First-principles data

Calculations on HfZrTi2N4 (#66) with DFT-PBE yield a heat of formation of -1.68 eV atom⁻¹.

With DFT-PBEsol, we obtain for RhPd (#123) (-2.4% uniaxial deformation along [110]) a cell length a of 2.691 Å, a lattice constant c of 3.848 Å, a mass per unit volume of 12.48 g/cm3, an average distance from each atom to its closest neighbor of 2.685 Å, a minimum first-shell coordination distance d_min of Rh of 2.685 Å and a maximum distance from Rh to its first-shell neighbors of 2.726 Å.

Calculations on Ta2MnB2 (#127) with DFT-PBE yield a V/N of 11.3 Å³ per atom.

With PBE0, we obtain for Sn2TiSiO8 (#35) a calculated energy band gap of 4.45 eV.

With DFT (LDA), we obtain for In5P2Sb3 (#160) ((11-20)-plane biaxial strain: -0.75%) a calculated energy band gap of 0.00 eV.

Calculations on SbB2N3 (#187) with rev-vdW-DF2 yield a heat of formation of 1.27 eV atom⁻¹.

Calculations on ScIn2AlO6 (#146) (+1% uniaxial deformation along [1-100]) with SevenNet-l3i5+D3(BJ) (machine-learned potential) yield a V/N of 11.4 Å³ per atom.

Calculations on W7Co (#229) with DFT-PBEsol yield a V/N of 15.2 Å³ per atom.

Calculations on SrCuNiAs2 (#119) ((110)-plane biaxial strain: +1.5%) with DFT-PBE yield a density of states within about 0.2 eV of the Fermi energy of 0.478 states/eV per atom.

With DFT-PBE, we obtain for Ni3AgIn2 (#107) a V/N of 16.5 Å³ per atom.

With PET-OMat-S (machine-learned potential), we obtain for Bi2RuFeO6 (#146) a V/N of 13.2 Å³ per atom.

Calculations on BaSnO2S (#123) (pressure: 4 GPa) with DFT (r2SCAN) yield a V/N of 17.4 Å³ per atom.

With SevenNet-0+D3(BJ) (machine-learned potential), we obtain for MgZn3O4 (#8) (46% unlike-species pairs, Cm ordering) a relative energy vs. Pm ordering of 1.409 meV atom⁻¹.

Calculations on RuCo (Pm) with DFT (LDA) yield a density of states within about 0.2 eV of the Fermi energy of 1.395 states/eV per atom, a spin polarisation of the electronic states near the Fermi level of -2.67 % and a largest local magnetic moment (spin contribution) of 1.119 μ_B.

Calculations on W4SSe7 (#6) (strained +2.4% in shear between [010] and [001]) with DFT (LDA) yield a calculated energy band gap of 0.80 eV.

Calculations on cubic perovskite barium titanate (strained +2.4% in shear between [001] and [110]) with DFT-PBEsol yield an elastic strain energy of 2.739 meV atom⁻¹ and a shear stress of 3.026 GPa.